DFT results

## monoclinic ZrO2(010) sandwiched between TiN(001) electrodes with an excess of 5.5 O atoms/nm², interstitial F (2.4 Å into the electrode from the electrode's outer plane; nearest its centre are F at 0.0 Å, Ti at 2.1 Å and Ti at 2.2 Å) in a stack
PBEsol on r2SCAN geometries results
remark: atoms' shifts narrowly missed their lab check; one small model of the interface; includes a wider rearrangement of the stack; atoms move off their sites
initial-state Ti 2p binding energy shift due to the defect, for a single atom 2.1 Å from the defect centre: -0.11 eV
defect-induced Ti 2p BE shift without final-state effects (one atom 2.2 Å from the defect center, lower signed value of the 2 site types there): -0.21 eV
initial-state Ti 2p core-electron binding energy shift (ΔCEBE) induced by the defect on one atom lying 2.2 Å from its centre, the higher in value of 2 classes at that radius: -0.08 eV
defect-induced Ti 2p BE shift without final-state effects (one atom 2.5 Å from the defect center, lower signed value of the 2 site types there): -0.20 eV
initial-state Ti 2p core-electron binding energy shift (ΔCEBE) induced by the defect on one atom lying 2.5 Å from its centre, the higher in value of 2 classes at that radius: -0.13 eV
initial-state N 1s binding energy shift due to the defect, for a single atom 2.5 Å from the defect centre: 0.45 eV